Ni4V2Ge5 in Ibam, No. 72, +2% uniaxial strain along [100], other dimensions held | GGA-PBEsol | average DOS within approximately ±0.4 eV of the Fermi level 0.714 states/eV per atom | strain energy 4.119 meV per atom | longitudinal stress in uniaxial tension (+) or compression (−) 4.785 GPa
BaSrRu2O6 in P63/mmc, at 6 GPa | AM05 | average DOS within approximately ±0.4 eV of the Fermi level 0.584 states/eV per atom
Ni5B2 in Cmmm, spins ferromagnetic | GGA-PBEsol | average DOS within approximately ±0.4 eV of the Fermi level 0.934 states/eV per atom | spin polarization near the Fermi level -17.37 % | highest spin moment of any atom 0.388 μ_B
Mo3GaC2 in P63/mmc, No. 194 | HSE03 | average DOS within approximately ±0.4 eV of the Fermi level 0.575 states/eV per atom
TiW in P42/mmc | LDA | average DOS within approximately ±0.4 eV of the Fermi level 1.346 states/eV per atom
ZrCoGe in Pnma, No. 62, +1% uniaxial strain along [010] | GGA-PBEsol | average DOS within approximately ±0.4 eV of the Fermi level 0.730 states/eV per atom | strain energy 0.945 meV per atom | longitudinal stress in uniaxial tension (+) or compression (−) 1.834 GPa
Ti2CN in P-3m1, P-3m1 order with 100% unlike pairs | LDA | average DOS within approximately ±0.4 eV of the Fermi level 0.416 states/eV per atom
ordered In1.5Al1.5NAs2 in P3m1, No. 156 | GGA-PBEsol | average DOS within approximately ±0.4 eV of the Fermi level 0.118 states/eV per atom
SrTa7O9 in P4/mmm | OFR2 | average DOS within approximately ±0.4 eV of the Fermi level 0.211 states/eV per atom
Mn8V3CrIr4 in Pm-3m, No. 221, on the lattice of Ti8V3CrIr4 | GGA-PBEsol (remark: doubtful) | average DOS within approximately ±0.4 eV of the Fermi level 0.688 states/eV per atom | spin polarization near the Fermi level 44.58 % | highest spin moment of any atom 3.093 μ_B
TaSn3SSe7 in P3m1, -0.5% biaxial strain in the (0001) plane | HSE06+D3(BJ) | average DOS within approximately ±0.4 eV of the Fermi level 0.155 states/eV per atom | strain energy 0.586 meV per atom | mean in-plane normal stress in the tension-positive convention -0.804 GPa
CoNi3Si4 in Pmc21, No. 26, -3% biaxial strain in the (001) plane | r²SCAN | average DOS within approximately ±0.4 eV of the Fermi level 0.263 states/eV per atom | strain energy 19.06 meV per atom | mean in-plane normal stress in the tension-positive convention -9.216 GPa
Sn4TiSe8Te2 in P3m1 | LAK | average DOS within approximately ±0.4 eV of the Fermi level 0.264 states/eV per atom
ordered Ga1.5Al1.5N2P in P3m1, No. 156, -4.5% uniaxial strain along [11-20], other dimensions held | BEEF-vdW | average DOS within approximately ±0.4 eV of the Fermi level 0.079 states/eV per atom
Sr2Co2In in Immm, spins alternating (001) planes | GGA-PBEsol | average DOS within approximately ±0.4 eV of the Fermi level 1.030 states/eV per atom | highest spin moment of any atom 0.958 μ_B | relative energy (reference: run with ferromagnetic initial moments) -0.89 meV per Co atom
SrMn7O12 in Im-3, No. 204, -3% biaxial strain in the (001) plane, other dimensions held | r²SCAN (remark: doubtful: two programs disagree under PBEsol) | average DOS within approximately ±0.4 eV of the Fermi level 0.145 states/eV per atom | spin polarization near the Fermi level 98.08 %
Ti3W3Al2C4 in P3m1, +1.6% uniaxial strain along [0001], other dimensions held | GGA-PBEsol | average DOS within approximately ±0.4 eV of the Fermi level 0.392 states/eV per atom | strain energy 3.507 meV per atom | longitudinal stress in uniaxial tension (+) or compression (−) 5.890 GPa
pyrochlore Lu2V2O7, at 8 GPa | GGA-PBEsol (remark: doubtful: the average over energy may be far from the value at the Fermi level itself, and can even change the other way) | average DOS within approximately ±0.4 eV of the Fermi level 0.473 states/eV per atom
CrIn12 in Im-3, No. 204 | PBEsol+SOC (remark: not the ground state) | average DOS within approximately ±0.4 eV of the Fermi level 0.489 states/eV per atom | highest spin moment of any atom 3.382 μ_B | maximum absolute m_orb over all atomic sites 0.029 μ_B
Ag2Cu2O3 in I41/amd, No. 141 | WC (remark: doubtful) | average DOS within approximately ±0.4 eV of the Fermi level 0.450 states/eV per atom | highest spin moment of any atom 0.000 μ_B
HfWN2 in P-6 | GGA-PBEsol | average DOS within approximately ±0.4 eV of the Fermi level 0.162 states/eV per atom
Sn2Si4C3Ge3 in Pmm2, No. 25, +2% biaxial strain in the (010) plane, other dimensions held | GGA-PBEsol | average DOS within approximately ±0.4 eV of the Fermi level 0.067 states/eV per atom | strain energy 9.385 meV per atom | mean in-plane normal stress in the tension-positive convention 4.245 GPa
Zr3PtPdNiAl3 in P-62m, No. 189 | LAK | average DOS within approximately ±0.4 eV of the Fermi level 0.402 states/eV per atom
ordered NbPdGe0.5Si0.5 in Pmc21, No. 26 | AM05 | average DOS within approximately ±0.4 eV of the Fermi level 0.578 states/eV per atom
CrMnSb2O8 in Cmmm, No. 65, +0.75% shear strain between [010] and [100] | GGA-PBEsol | average DOS within approximately ±0.4 eV of the Fermi level 0.248 states/eV per atom | spin polarization near the Fermi level 58.76 % | highest spin moment of any atom 3.047 μ_B | strain energy 0.078 meV per atom | σ_shear 0.299 GPa
WCoGe in Pnma, No. 62, on the lattice of VCoGe | GGA-PBEsol | average DOS within approximately ±0.4 eV of the Fermi level 0.715 states/eV per atom
Ba5Al6 in P-6m2 | WC | average DOS within approximately ±0.4 eV of the Fermi level 0.670 states/eV per atom
YTiNi in Pnma, No. 62 | HSE12s | average DOS within approximately ±0.4 eV of the Fermi level 0.653 states/eV per atom
Pt5PdCo6 in Immm, +1.6% biaxial strain in the (001) plane | r²SCAN | average DOS within approximately ±0.4 eV of the Fermi level 0.813 states/eV per atom | spin polarization near the Fermi level -61.81 % | highest spin moment of any atom 2.207 μ_B | mean in-plane normal stress in the tension-positive convention 1.392 GPa
Ta3TiMn8W4 in Pm-3m, No. 221 | rMS-RPBEl | average DOS within approximately ±0.4 eV of the Fermi level 0.571 states/eV per atom
BaPdSn2 in Pnma | MS-PBEl | average DOS within approximately ±0.4 eV of the Fermi level 0.418 states/eV per atom
Ba5YC6 in C2/m, No. 12, -1.5% uniaxial strain along [010] | optB88-vdW | average DOS within approximately ±0.4 eV of the Fermi level 1.130 states/eV per atom